{"formula": "Ni3Sn", "sg": "I4/mmm", "xc": "SCAN+rVV10", "density of states within about 0.2 eV of the Fermi level [states/eV per atom]": 0.635, "mean Fermi velocity [10⁵ m/s]": 4.002}
{"formula": "Ta4CoCuAl4", "sg": "Amm2", "xc": "r2SCAN+rVV10", "density of states within about 0.2 eV of the Fermi level [states/eV per atom]": 0.460, "spin polarisation near the Fermi level [%]": 12.08, "largest spin moment on one atom [μB]": 1.454}
{"formula": "Ta2WMo", "sg": "P4mm", "xc": "HSE06", "density of states within about 0.2 eV of the Fermi level [states/eV per atom]": 0.501, "mean Fermi velocity [10⁵ m/s]": 7.932}
{"formula": "ZrWC", "sg": "P-62m", "xc": "HSE12+SOC", "density of states within about 0.2 eV of the Fermi level [states/eV per atom]": 0.358}